LiMn2GaO4 in I-42m was studied in TASK (remark: not the ground state), where its hole mass (harmonic mean over directions) equals 1.302 m_e and its largest spin moment on one atom equals 4.547 μB.
Mg2NBr in R-3m was studied in PBEsol (remark: doubtful), where its hole mass (harmonic mean over directions) equals 0.549 m_e.
Within AM05, SrCaSc₄O₈ (strontium calcium scandium oxide) in F4̄3m is found to have a hole mass (harmonic mean over directions) of 1.568 m_e.
Within r2SCAN+D3(BJ), Al1 Ga1 Hg1 Se2 Te2 in C2 is found to have a hole mass (harmonic mean over directions) of 0.295 m_e and a highest zone-centre vibration of the computed cell of 349.7 cm⁻¹.